Calculated properties

LuTe2 (C2/m) by HSE06 -> computed least direct gap 1.55 eV
Cs$_{2}$Co$_{3}$FeTe$_{4}$ (#1) by r²SCAN -> computed least direct gap 0.51 eV